DFT results

bare Ru(0001) versus amorphous SiO2 with 4.1 OH per nm², initial uptake of (2,4-dimethylpentadienyl)(ethylcyclopentadienyl)ruthenium after the inhibitor trimethoxy(propyl)silane (100 Pa; a full layer wherever it stays), precursor at 10 Pa
functional: transition-state theory on rev-vdW-DF2//r²SCAN+rVV10 (no better than guessing on published processes)
remark: this method missed its lab check on sticking probabilities; first steps on ideal surfaces, not a film's selectivity; one patch of a glass that a learned potential made; the slab has a lower form; this approach missed its lab check on selectivity; uptake on Ru(0001) may be too high; uptake on SiO2 is rough
log10 of the Ru(0001)/SiO2 uptake rate ratio at 250 °C: -8.8
log10 of the Ru(0001)/SiO2 uptake rate ratio at 350 °C: -8.3